First-principles data

With r2SCAN+rVV10, we obtain for W(110) on TaN-ended Ta2N(11−21) (ε-Fe2N structure) a work of separation of 4.86 J/m², a work of adhesion Wad (at most 2γ_metal) of 4.86 J/m², a wetting angle of 76 ° and an interface spacing of 2.28 Å.
With r2SCAN+rVV10, we obtain for cobalt (0001) (P6_3/mmc)/zinc oxide (0001)A (P6_3mc) (remark: this method failed a lab check: work of separation) a work of separation of 2.35 J/m².